First-principles data

crystal; space group; case; functional; remark; result
Sr2AgGa3; Fmmm; Al substituting for Ga (AlGa) (site 1 of 2), 1/18 substitution; HSE06; -; substitution energy 0.41 eV
Zr2Ni3Sn2; R3m; (11-20) surface, 10.9 Å film; HSE06; -; work function 4.08 eV
Sc2PdCuAl4; Amm2; (110) surface, 8.8 Å film; optB86b-vdW; -; density of states within about 0.2 eV of the Fermi level 0.627 states/eV per atom
MoReS4; -; neutral Mo-on-Re antisite defect (MoRe) (site 2 of 2) in a sheet, periodic cell with 36 atoms; r2SCAN+SOC; doubtful: a missing or small moment may come from starting with too little spin, or none; work function 4.58 eV
ScGe3; Cmcm; (001) surface, 3.8 Å film; r2SCAN; -; "mean distance to the nearest neighbour 2.607 Å; distance between the film's outermost nuclei 2.135 Å; shortest distance between two atoms 2.542 Å"
InAl2P3; P3m1; Ge substituting for Al (GeAl) (site 4 of 4), 1/16 substitution; SCAN+rVV10; doubtful: it includes the strain energy of another functional's geometry; substitution energy 2.11 eV
Y2Pt3Cu; P63/mmc; (10-10) surface, 4.7 Å film; PBEsol; -; surface energy 1.69 J/m2
Si4Sn3Ge; P-43m; neutral H interstitial, 32-atom cell; LAK; -; density of states within about 0.4 eV of the Fermi level 0.117 states/eV per atom
MgLa2Sn8; P4/mmm; neutral H interstitial (H_i), 33-atom supercell, elemental reference states; BEEF-vdW; doubtful: it includes the strain energy of another functional's geometry; defect formation energy 0.82 eV
Ba2AuO2F; R-3m; -; r2SCAN; -; theoretical band gap 2.53 eV
MnWO4; P-1; Cr substituting for Mn (CrMn), 1/6 substitution; PBEsol; -; "density of states within about 0.4 eV of the Fermi level 0.249 states/eV per atom; spin polarisation near the Fermi level 13.95 %; net spin moment of the cell 1.688 μB; largest spin moment on one atom 3.898 μB"
V3Co; Pm-3n; Zn substituting for vanadium (Zn_V), 1/24 substitution; HSE06; -; density of states within about 0.4 eV of the Fermi level 0.472 states/eV per atom